Computed values

Q: What does r2SCAN+D3(BJ)-ATM give for orthorhombic AgYSrSeTe₂ (Cmcm, no. 63)?
A: The atomic volume is 28.6 Å³/atom.

Task: estimate the rVV10 result for trigonal NiPSe (P3m1, no. 156).
Answer: atomic volume 17.3 Å³/atom